Co2MoTe6 [P-31m] / r2SCAN meta-GGA / volume: 22.9 Å³/atom
Hg2PoS [I-42d] / r2SCAN+rVV10 / formation energy per atom: -0.09 eV atom⁻¹
Hf2TeO6 [P21/c] / r2SCAN+D4 / formation energy per atom: -2.91 eV atom⁻¹
MgIn6Te7 [R-3] / r2SCAN meta-GGA / magnetic moment per atom: 0.00 Bohr magnetons per atom
SbBO3 [Pc] / HSE06, of the electrons alone, at long wavelengths / birefringence δ: 0.264 / index of refraction (n): 1.714
CdRe2O8 [P-3m1] / r2SCAN+rVV10 / formation energy per atom: -1.71 eV atom⁻¹
Mg2HgZnSb4 [P21] / r2SCAN meta-GGA / G: 21 GPa / elastic modulus: 55 GPa
CsPt9CuSiAs2 [Pmma] / r2SCAN meta-GGA / formation energy per atom: -0.42 eV atom⁻¹